Calculated properties

* trigonal In3PAsSb (P3m1, No. 156): LDA bulk modulus B 58 GPa
* trigonal TlMgYCl6 (P312, No. 149): PET-OMat-S (machine-learned potential) bulk modulus B 17 GPa
* tetragonal Ag2CdGeTe4 (I-4, No. 82): SevenNet-l3i5 (machine-learned potential) bulk modulus B 34 GPa
* YSc3Hf4Ag4 (Cm): PBEsol bulk modulus B 92 GPa
* tetragonal CaCdLaAg (P4mm, No. 99): PBEsol bulk modulus B 44 GPa
* tetragonal SrMo2Si2C (P4/mmm, No. 123): SOGGA11 bulk modulus B 127 GPa
* SrCuSi3 (I4mm): MACE-MPA-0 (machine-learned potential) bulk modulus B 81 GPa
* trigonal TiSn2S4Se2 (P-3m1, No. 164): rVV10 bulk modulus B 37 GPa
* cubic LaYIrPd (F-43m, No. 216): PET-OMat-S (machine-learned potential) bulk modulus B 94 GPa
* CsZnAs (P63/mmc): PBEsol bulk modulus B 34 GPa
* orthorhombic Nb2TaMo (Cmm2, No. 35): MACE-MPA-0 (machine-learned potential) bulk modulus B 209 GPa
* monoclinic In3AlP3Bi (Cm, No. 8): PET-OMat-S+D3(BJ) (machine-learned potential) bulk modulus B 56 GPa